According to ωB97X-D3(BJ), gaseous C3F8⁻ (doublet, much stretched, anion of: octafluoropropane) (remark: the ion is at best metastable) has a least positive Hirshfeld charge on one F atom of -0.49 e, a most positive Hirshfeld charge on one F atom of -0.10 e, a least positive Hirshfeld charge on one C atom of -0.09 e, a most positive Hirshfeld charge on one C atom of 0.16 e, a lowest Hirshfeld spin population on one F atom of 0.01 and a highest Hirshfeld spin population on one F atom of 0.29.
According to ωB97X-D3(BJ), gaseous C2F3 (name: trifluorovinyl radical) has a least positive Hirshfeld charge on one F atom of -0.05 e, a most positive Hirshfeld charge on one F atom of -0.02 e, a least positive Hirshfeld charge on one C atom of 0.01 e, a most positive Hirshfeld charge on one C atom of 0.10 e, a lowest Hirshfeld spin population on one F atom of -0.01 and a highest Hirshfeld spin population on one F atom of 0.14.
At the ωB97X-D3(BJ) level, gaseous CH2FCF3⁺ (doublet, cation of: 1,1,1,2-tetrafluoroethane) shows a least positive Hirshfeld charge on one F atom of 0.05 e, a most positive Hirshfeld charge on one F atom of 0.06 e, a Hirshfeld charge on the CH2 group of 0.43 e, a Hirshfeld charge on the C atom that bears no H of 0.35 e, a lowest Hirshfeld spin population on one F atom of 0.09 and a highest Hirshfeld spin population on one F atom of 0.14.
At the ωB97X-D3(BJ) level, gaseous C2F5Br⁺ (doublet, cation of: bromopentafluoroethane) shows a least positive Hirshfeld charge on one F atom of -0.03 e, a most positive Hirshfeld charge on one F atom of 0.04 e, a Hirshfeld charge on each C atom of 0.22 e, a Hirshfeld charge on the Br atom of 0.54 e, a lowest Hirshfeld spin population on one F atom of 0.00 and a highest Hirshfeld spin population on one F atom of 0.01.
According to ωB97X-D3(BJ), gaseous Si2F6⁻ (doublet, anion of: hexafluorodisilane) has a least positive Hirshfeld charge on one F atom of -0.28 e, a most positive Hirshfeld charge on one F atom of -0.25 e, a Hirshfeld charge on each Si atom of 0.27 e, a lowest Hirshfeld spin population on one F atom of 0.02, a highest Hirshfeld spin population on one F atom of 0.07 and a Hirshfeld spin population on each Si atom of 0.40.
According to ωB97X-D3(BJ), gaseous CF3CHF⁺ (singlet, cation of: 1,2,2,2-tetrafluoroethyl radical) has a least positive Hirshfeld charge on one F atom of 0.00 e, a most positive Hirshfeld charge on one F atom of 0.17 e, a Hirshfeld charge on the CH group of 0.56 e and a Hirshfeld charge on the C atom that bears no H of 0.27 e.
According to ωB97X-D3(BJ), gaseous i-C3F7I⁺ (doublet, cation of: heptafluoro-2-iodopropane) has a least positive Hirshfeld charge on one F atom of -0.04 e, a most positive Hirshfeld charge on one F atom of -0.01 e, a least positive Hirshfeld charge on one C atom of 0.03 e, a most positive Hirshfeld charge on one C atom of 0.21 e, a Hirshfeld charge on the I atom of 0.72 e and a lowest Hirshfeld spin population on one F atom of 0.00.
At the ωB97X-D3(BJ) level, gaseous CF3CH2CHF2⁺ (doublet, cation of: 1,1,1,3,3-pentafluoropropane) (remark: the ion is at best metastable) shows a least positive Hirshfeld charge on one F atom of -0.04 e, a most positive Hirshfeld charge on one F atom of 0.07 e, a Hirshfeld charge on the CH group of 0.43 e, a Hirshfeld charge on the CH2 group of 0.28 e, a Hirshfeld charge on the C atom that bears no H of 0.23 e and a lowest Hirshfeld spin population on one F atom of 0.00.
According to ωB97X-D3(BJ), gaseous c-C4HF7⁻ (doublet, much stretched, anion of: heptafluorocyclobutane) has a least positive Hirshfeld charge on one F atom of -0.42 e, a most positive Hirshfeld charge on one F atom of -0.09 e, a lowest Hirshfeld spin population on one F atom of 0.02 and a highest Hirshfeld spin population on one F atom of 0.31.
According to ωB97X-D3(BJ), gaseous n-C3F7I⁻ (doublet, anion of: heptafluoro-1-iodopropane) has a least positive Hirshfeld charge on one F atom of -0.11 e, a most positive Hirshfeld charge on one F atom of -0.08 e, a least positive Hirshfeld charge on one C atom of -0.01 e, a most positive Hirshfeld charge on one C atom of 0.18 e, a Hirshfeld charge on the I atom of -0.59 e and a lowest Hirshfeld spin population on one F atom of 0.00.
According to ωB97X-D3(BJ), gaseous CF3CH2I⁺ (doublet, cation of: 1,1,1-trifluoro-2-iodoethane) has a least positive Hirshfeld charge on one F atom of -0.05 e, a most positive Hirshfeld charge on one F atom of -0.03 e, a Hirshfeld charge on the C atom that bears no H of 0.22 e, a Hirshfeld charge on the CH2 group of 0.16 e, a Hirshfeld charge on the I atom of 0.76 e and a Hirshfeld spin population on each F atom of 0.00.
At the ωB97X-D3(BJ) level, gaseous CF2CFCF2⁺ (singlet, cation of: pentafluoroallyl radical) shows a least positive Hirshfeld charge on one F atom of 0.01 e, a most positive Hirshfeld charge on one F atom of 0.09 e, a least positive Hirshfeld charge on one C atom of 0.03 e and a most positive Hirshfeld charge on one C atom of 0.32 e.
At the ωB97X-D3(BJ) level, gaseous CF3CH2OCF2CHF2⁺ (doublet, cation of: 1,1,2,2-tetrafluoroethyl 2,2,2-trifluoroethyl ether) shows a least positive Hirshfeld charge on one F atom of -0.07 e, a most positive Hirshfeld charge on one F atom of 0.03 e, a least positive Hirshfeld charge on one C atom that bears no H of 0.24 e, a most positive Hirshfeld charge on one C atom that bears no H of 0.31 e, a Hirshfeld charge on the CH2 group of 0.25 e and a Hirshfeld charge on the O atom of -0.06 e.
According to ωB97X-D3(BJ), gaseous CF3CHF (name: 1,2,2,2-tetrafluoroethyl radical) has a least positive Hirshfeld charge on one F atom of -0.09 e, a most positive Hirshfeld charge on one F atom of -0.05 e, a Hirshfeld charge on the CH group of 0.10 e, a Hirshfeld charge on the C atom that bears no H of 0.19 e, a lowest Hirshfeld spin population on one F atom of 0.04 and a highest Hirshfeld spin population on one F atom of 0.14.
At the ωB97X-D3(BJ) level, gaseous i-C3F7I⁻ (doublet, anion of: heptafluoro-2-iodopropane) shows a least positive Hirshfeld charge on one F atom of -0.12 e, a most positive Hirshfeld charge on one F atom of -0.09 e, a least positive Hirshfeld charge on one C atom of -0.12 e, a most positive Hirshfeld charge on one C atom of 0.16 e, a Hirshfeld charge on the I atom of -0.49 e and a lowest Hirshfeld spin population on one F atom of 0.00.
According to ωB97X-D3(BJ), gaseous CHF=CF (name: 1,2-difluorovinyl radical) has a least positive Hirshfeld charge on one F atom of -0.08 e, a most positive Hirshfeld charge on one F atom of -0.02 e, a Hirshfeld charge on the C atom that bears no H of 0.03 e, a Hirshfeld charge on the CH group of 0.07 e, a lowest Hirshfeld spin population on one F atom of 0.03 and a highest Hirshfeld spin population on one F atom of 0.15.